First-principles data

Within revTPSS, indium nitride (InN) in P6$_3$/mmc (remark: doubtful: it includes the strain energy of another functional's geometry) is found to have an energy relative to the R3m structure of 235.6 meV/atom.
silver bismuth telluride (AgBiTe$_2$) in P4/mmm was studied in hybrid DFT (HSE06) (remark: doubtful: it includes the strain energy of another functional's geometry), where its energy relative to the R3m structure equals -20.70 meV/atom.
Within DFT (PBEsol), 6H-silicon carbide in P6$_3$mc (P63mc starting geometry (form 1)) is found to have an energy relative to the R3m structure of -0.21 meV/atom.
wurtzite germanium carbide was studied in PET-MAD-S 1.6 (machine-learned potential), where its energy relative to the R3m structure equals 12.94 meV/atom.
Within SevenNet-l3i5 (machine-learned potential), CaInI3 in P21/m (remark: doubtful: it includes the strain energy of another functional's geometry) is found to have an energy relative to the R3m structure of -28.35 meV/atom.
Within Stillinger-Weber (force field), HgS in P42/mnm is found to have an energy relative to the R3m structure of 89.21 meV/atom.
HgSbAs in P3m1 was studied in optB88-vdW (remark: doubtful: it includes the strain energy of another functional's geometry), where its energy relative to the R3m structure equals -77.76 meV/atom.
GeSc$_2$Te$_4$ in I$\bar{4}$m2 was studied in SevenNet-l3i5 (machine-learned potential) (remark: doubtful: it includes the strain energy of another functional's geometry), where its energy relative to the R3m structure equals 44.02 meV/atom.